Computed values

compound  symmetry  system  theory  remark  result
CoFeNi  I4mm, no. 107  (1 0 0)-oriented surface, 3.7 Å film  PBEsol  -  magnetization M 1.81 μB/atom
NbO4W  I-4m2, no. 119  -  RPBE  doubtful: it includes the strain energy of another functional's geometry  E_f -2.01 eV atom⁻¹
Co2SbAsS2  P21  (001) surface, 17.2 Å film  PW91  doubtful: it includes the strain energy of another functional's geometry  surface formation energy 0.85 J/m2
S2Te2TiW  P-6m2, no. 187  substitutional arsenic on the tellurium site (As_Te), 1 in 8  PBE+D3(BJ)  -  density of states N(E) averaged over approximately EF ± 0.4 eV 0.460 states/eV per atom; spin polarisation in the vicinity of the Fermi level 6.58 %; total spin magnetic moment of the cell 1.008 Bohr magnetons; maximum spin magnetic moment on a single atom 0.161 Bohr magnetons
Li3PSe3S  Cm  -  PET-OMat-S+D3(BJ) (machine-learned potential)  -  shear modulus (VRH average) 9.62 GPa; Hill Young's modulus EH 26.29 GPa; Γ-point frequency of the computational cell's topmost phonon branch 505.5 1/cm; alloy formation enthalpy from the I-42m parent compounds Li3PS4 and Li3PSe4 0.371 meV/atom
Ge3Si4  Imm2, no. 44  substitutional phosphorus on the silicon site (P_Si) (site 6 of 8), 1 in 16  PBEsol  -  unit-cell edge length a 3.929 Å; length of lattice vector b 3.920 Å; c-axis length 38.37 Å; doped-site bond distance d_avg, averaged over the 4 nearest neighbours 2.341 Å; change in average atomic volume -0.706 %
Ti4PdPt3SnSi3  R3m  -  r2SCAN  -  directionally averaged hole effective mass (harmonic mean) 0.720 mₑ; alloy formation enthalpy from the P-43m parent compounds Ti4PdPt3Sn4 and Ti4PdPt3Si4 22.06 meV/atom
AlZn  R-3m, no. 166  -  SevenNet-l3i5 (machine-learned potential)  doubtful: it relaxed to a cell whose proportions differ from the given one's by over 8%  cell volume per atom 15.9 Å³/atom
In6P5Sb  P1, no. 1  neutral indium vacancy (V_In) (site 2 of 6), 36-atom cell, from the pure elements  r2SCAN  doubtful: it includes the strain energy of another functional's geometry  ΔEf 2.61 eV
Si2TaTi  -  slab cut parallel to the (100) plane, about 7 Å thick (on the ordered crystal's own axes), with V for the outermost Ti  PBE  -  magnetization M 0.09 μB/atom
1T-HfS2  -  -  MACE-MPA-0+D3(BJ) (machine-learned potential)  -  cell volume per atom 21.6 Å³/atom
Hf4N5Zr  C2/m, no. 12  substitutional carbon on the nitrogen site (C_N) (site 3 of 3), 1 in 15  MACE-MPA-0 (machine-learned potential)  -  substitution energy E_sub 1.05 eV
Mg3O5Zn2  R-3m, no. 166  -  PBE0  -  calculated widest DOS gap near the Fermi level EF 5.465 eV; calculated electronic gap between occupied and empty levels 5.465 eV
khatyrkite (Al2Cu)  -  neutral interstitial hydrogen (H_i), 24-atom cell, Al-rich  PBE  -  ΔEf 0.37 eV
Al3H6NaO14Se2  R-3m, no. 166  neutral hydrogen vacancy (V_H), 26-atom cell, from the pure elements  SevenNet-0 (machine-learned potential)  -  ΔEf 3.26 eV
AsIn2N  R3m, no. 160  neutral interstitial hydrogen (H_i), under -2% of biaxial strain in the (0001) plane (on the ordered crystal's own axes), 28-atom cell, from the pure elements  PET-OMat-S (machine-learned potential)  -  ΔEf -0.21 eV